Calculated properties

Ni2CdZn2Se5 (I-4m2, no. 119) / HSE06 / calculated energy gap: 0.00 eV
K2AgAuSe2 (P-6m2, no. 187) / WC / calculated energy gap: 0.00 eV
Ta11Mo (Immm) / PET-MAD-S 1.6 (machine-learned potential) / wavenumber of the lowest-lying optical phonon at the Brillouin zone centre (negative if imaginary): 71.85 cm^-1
InPbTe2 (P4/mmm), on the lattice of InGeTe2 / SCAN / electronic density of states near the Fermi level (within about 0.2 eV): 0.364 states/eV per atom / average electron speed at the Fermi level: 6.676 10⁵ m/s